Compound, Space group, Functional, "RMS Fermi velocity v_F,rms [10⁵ m/s]", Plasma frequency along the a axis [eV], b-axis plasma energy ħω_p [eV], "ω_p,c [eV]"
lead tantalum sulfide (PbTaS₃), Pnma, r2SCAN, 3.09, 0.64, 3.56, 0.87